Simulation summary

Crystal  Case  Method  Remark  Nuclear quadrupole coupling constant C_Q of ⁷¹Ga [MHz]
a-InGaZnO4  Ga atom (bonded to 4 O; 3.61 Å from the defect) at interstitial H (charge -1; as H on metal; nearest metals Zn at 1.6 Å, Zn at 1.7 Å, Zn at 3.0 Å, Ga at 3.1 Å and Zn at 3.2 Å)  HSE06 on r²SCAN geometries  such values missed their lab check; a learned potential made the glass; usually not the lowest form at this charge  -15.9